Calculated properties

Crystal & Space group & System & Method & Remark & Result \\
\hline
gaseous AlCl(SMe) & - & name: chloro(methanethiolato)aluminium & binary-encounter-Bethe (BEB) theory on Hartree-Fock orbitals with an ωB97M-V threshold & not checked against measurements & total electron-impact ionization cross section at 10 eV 0.357 Å²; total electron-impact ionization cross section at 12 eV 1.11 Å²; total electron-impact ionization cross section at 15 eV 2.82 Å²; total electron-impact ionization cross section at 20 eV 5.98 Å²; total electron-impact ionization cross section at 30 eV 9.89 Å²; total electron-impact ionization cross section at 50 eV 12.6 Å² \\
an extra Mo atom in amorphous Ru50Zr50 & - & relaxed from the largest voids, mean over sites & DFT (r2SCAN) & a learned potential made the glass & Bader charge of Mo (at the easiest hop's saddle) -0.42 e; Bader volume of Mo (at the easiest hop's saddle) 19.7 Å³; magnetic moment of Mo (at the easiest hop's saddle) 0.0 μB; distance from Mo to its nearest atom (at the easiest hop's saddle) 2.40 Å \\
RuLaGe & P4/nmm, No. 129 & r²SCAN geometry & DFT-PBEsol & - & ballistic conductance per area (across the (001) plane) 0.503 ×10¹⁵ S/m²; ballistic conductance per area (across the (100) plane) 0.424 ×10¹⁵ S/m²; ballistic conductance per area (across the (110) plane) 0.432 ×10¹⁵ S/m²; ballistic conductance per area (across the (101) plane) 0.477 ×10¹⁵ S/m²; ballistic conductance per area (across the (111) plane) 0.455 ×10¹⁵ S/m² \\
an isolated pair of neutral Kr and Ir atoms & - & lowest electronic state found, head-on collision, by centre-of-mass energy & scalar-relativistic CCSD(T) & not checked against measurements; lacks spin-orbit coupling, which matters here & distance of closest approach (at 1 eV) 2.182 Å; distance of closest approach (at 3 eV) 1.946 Å; distance of closest approach (at 10 eV) 1.699 Å; distance of closest approach (at 30 eV) 1.453 Å; distance of closest approach (at 100 eV) 1.180 Å \\
Mo(110)/a-Al$_{2}$O$_{3}$/Mo(110) MIM structure with 6.2 added oxygen atoms per nm² & - & O atom (bonded to 2 Al at 1.75 to 1.79 Å and 1 Mo at 2.15 Å; 2.2 Å into the amorphous Al2O3 from the electrode's outer plane) in a stack & r2SCAN ΔSCF & atoms' shifts narrowly missed their lab check; one small model of the interface; the stack has a lower, rebuilt form; the oxide's binding energies are probably too high & core-level O 1s binding energy (from the Fermi level, calibrated to one measured line) 531.00 eV \\
interstitial H in amorphous InGaZnO4 of low density (5.24 g/cm³) & - & mean over sites & DD-PBE0 + transition-state theory with r2SCAN prefactors & a learned potential made the glass; not checked against measurements & log10 of the lowest-barrier hop's rate per second (charge +1, the proton moves to another O, at 100 °C) 3.9; log10 of the lowest-barrier hop's rate per second (charge +1, the proton moves to another O, at 250 °C) 6.5; log10 of the lowest-barrier hop's rate per second (charge +1, the proton moves to another O, at 400 °C) 7.9 \\
ordered Hf$_{0.5}$Zr$_{0.5}$O$_{2}$ & Pc, No. 7 & copper-for-hafnium substitution (Cu$_{\mathrm{Hf}}$), -3 charge state, polar o-phase, Hf and Zr ordered on alternate (001) planes & DFT (r2SCAN) & such values missed their lab check & initial-state O 1s binding-energy shift from the perfect crystal (one atom 3.1 Å from the defect's centre, the lower in value of 2 sorts there) -1.06 eV; initial-state O 1s binding-energy shift from the perfect crystal (one atom 3.1 Å from the defect's centre, the higher in value of 2 sorts there) -0.88 eV; initial-state O 1s binding-energy shift from the perfect crystal (one atom 3.3 Å from the defect's centre) -0.31 eV; initial-state O 1s binding-energy shift from the perfect crystal (one atom 3.5 Å from the defect's centre) -0.37 eV \\
*AlCl3 + *CuCl → *AlCl4 + *Cu on Al-terminated θ-phase CuAl2(001) & - & - & r2SCAN+rVV10//rev-vdW-DF2 & this method puts whole depositions too far uphill; the surface itself rearranges & reaction energy (each species adsorbed separately) -0.17 eV \\
Al(CH$_{3}$)$_{2}$Cl$_{2}$* → Al(CH$_{3}$)$_{2}$Cl* + Cl* on the Al-terminated RuAl(100) surface & - & - & RPBE//rev-vdW-DF2 & the top lies below the separated reactants or products & activation barrier from the adsorbed reactant -0.08 eV \\
single W adatom on chlorinated monoclinic HfO2(-111), with 2.3 terminal Cl and 6.9 bridging Cl per nm² & - & allowing chemical reaction with the surface & r2SCAN+rVV10 & this method missed its lab check; may include a change of the surface itself; it reacts with the surface, and a lower structure may well be missing & binding energy against the free atom (positive if bound) 3.47 eV \\
wurtzite GaN with Mg on 16.7% of the cation sites and Ti on 16.7% of the cation sites & - & stress-free, one quasi-random Ga32Mg8Ti8N48 cell & r2SCAN+rVV10 & - & mean Born effective charge of N (perpendicular to c) -2.72 e; mean Born effective charge of N (along c) -2.87 e \\
Si(111) surface with each topmost Si atom capped by a single CH$_{3}$ & - & etch step (*Si)3Si(CH3) + H2O(g) → (*Si)2Si(CH3)(OH) + *SiH (H2O breaking the Si-Si back bond), 1.15 nm² surface cell & HSE06-D3(BJ)//r2SCAN+rVV10 & r2SCAN+rVV10 missed its lab check on barriers & activation barrier (from the adsorbed state) 2.85 eV; transition-state energy (relative to the separated reactants) 2.74 eV; reverse barrier 1.83 eV; overall barrier (largest rise from any state to a later one) 2.85 eV \\
bare Cu(100) & - & ordered monolayer of the carboxylic acid C7H6O2 (R-COOH → RCOO* + ½ H2, R = phenyl), 5.26 molecules per nm², 2 per cell & BEEF-vdW on rev-vdW-DF2 geometries & not checked against measurements & reaction energy per molecule (from the uncoated surface and the gas, negative if favourable) -0.76 eV; work function of the uncoated surface 4.74 eV \\
hydroxylated TiO$_{2}$(001) (anatase), 4.7 terminal OH nm⁻² & - & etch step HBr(g) → Br (on 1 Ti) + H (on 1 O) (HBr splitting its H-Br bond, starting over Ti and O), 1.28 nm² surface cell & rev-vdW-DF2//r2SCAN+rVV10 & not checked against measurements & adsorption energy before reaction (negative if bound) -0.22 eV; reaction energy (from the separated reactants to the product) -0.37 eV \\
NiCp adsorbed on Al/Ni-terminated NiAl(110) precovered with 2.4 Ni(Cp) per nm² & - & surface cell area 1.64 nm² & r2SCAN+rVV10//rev-vdW-DF2 & the same calculation in rev-vdW-DF2 missed its lab check on clean surfaces; the clean surface's cell may differ in width & change in adsorption energy from the clean surface (positive if weaker) 0.70 eV \\
H-terminated Si$_{0.5}$Ge$_{0.5}$(100)-(2×1) with one H per dimer atom & - & etch step (*Ge)2(*SiH)GeH + Br(g) → (*Ge)2(*SiH)Ge• + HBr(g) (Br• taking H), 1.22 nm² surface cell & RPBE//r2SCAN+rVV10 & r2SCAN+rVV10 missed its lab check on barriers; no saddle was found; one random arrangement of the alloy; semilocal DFT tends to lower or remove radicals' barriers & overall barrier (largest rise from any state to a later one, desorption included) 0.00 eV \\
bare W(110) & - & tricarbonyl(cycloheptatriene)molybdenum adsorbed on a full inhibitor layer of bis(dimethylamino)dimethylsilane (bound by SiMe2(NMe2)2 → SiC4H12N* + C2H6N*; 1.3 per nm²), 1.48 nm² cell & transition-state theory on optB88-vdW//r2SCAN+rVV10 & not checked against measurements; it binds more strongly between the inhibitors; with estimated vibrations & Arrhenius activation energy of molecular desorption (250 °C) 0.62 eV; log10 of the rate constant of molecular desorption in s⁻¹ (150 °C) 10.5; log10 of the rate constant of molecular desorption in s⁻¹ (250 °C) 12.0; log10 of the rate constant of molecular desorption in s⁻¹ (350 °C) 12.9 \\
prereaction complex for gas-phase formation of Mo(NH$_{2}$NH)F$_{5}$ and HF from MoF$_{6}$ and N$_{2}$H$_{4}$ by protonolysis & - & singlet state & r2SCAN-D4//ωB97X-D3(BJ) & not checked against measurements & enthalpy at 298 K relative to the separated reactants -87.9 kJ/mol \\
Pd_3/NH-TiN(111) (full NH layer on the next N sites) & - & unreacted with the surface & RPBE & the same calculation in r2SCAN+rVV10 missed its lab check; a lower flat form between the capping groups may have been missed; an idealized termination & energy of the heaped or upright form less the flat-lying form 0.08 eV \\
Σ33 (118)[1-10] symmetric tilt grain boundary in fcc Al & - & - & r2SCAN + Landauer transport & this method missed its lab check & specific resistance 0.330 fΩ m²; mean electron reflection probability 32.5 %; Landauer conductance per area 0.9847 ×10¹⁵ S/m² \\
Ru(10-11)-adsorbed SiH$_{2}$N(C(CH$_{3}$)(NCH$_{3}$))(CH$_{3}$) & - & - & rev-vdW-DF2 & some starts fell apart, so it may be short-lived & net Bader charge on the adsorbate -0.25 e; work function change on adsorption (one adsorbate per 0.93 nm²) -1.06 eV; highest harmonic wavenumber of the adsorbate 3014 cm-1 \\
methylated amorphous SiO$_{2}$ with 2.8 Si-CH$_{3}$/nm² and 1.4 OH/nm² (model of SiOCH) & - & reaction O-[C3H9Si]* + Hf(NMe2)4 → O-Hf(NMe2)3* + [C3H9Si]NMe2 (Hf(NMe2)4 = tetrakis(dimethylamido)hafnium) at a full inhibitor layer of (dimethylamino)trimethylsilane (bound by SiMe3(NMe2) + H* → SiC3H9* + C2H7N; 0.7 per nm²), 1.45 nm² supercell & r2SCAN+rVV10 & an unconfirmed saddle; one patch of a glass that a learned potential made; the slab may have a lower form & reacting Si-N distance at the transition state 2.39 Å; reacting Hf-O distance at the transition state 2.71 Å; reacting Si-O distance at the transition state 1.75 Å; reacting Hf-N distance at the transition state 2.14 Å \\
gas-phase electron-impact dissociative ionization AuI + e⁻ → Au⁺ + I + 2e⁻ & - & - & B2GP-PLYP-D3(BJ)//ωB97X-D3(BJ) & not checked against measurements; includes a large, rough spin-orbit shift & thermochemical threshold energy at 0 K 11.55 eV \\
SiCl$_{2}$I$_{2}$* → SiClI$_{2}$* + Cl* on the Si-terminated NiSi$_{2}$(111) surface & - & - & harmonic transition-state theory on optB88-vdW//rev-vdW-DF2 & the same calculation in rev-vdW-DF2 missed its lab check on barriers; a lower path, on which other bonds change too, may exist & log10 of the forward rate constant in s⁻¹ (200 °C) 5.5; log10 of the forward rate constant in s⁻¹ (300 °C) 6.9; log10 of the forward rate constant in s⁻¹ (400 °C) 7.9; log10 of the backward rate constant in s⁻¹ (300 °C, per site at unit coverages) -3.7; log10 of the reaction probability per collision from the gas (300 °C) -4.4 \\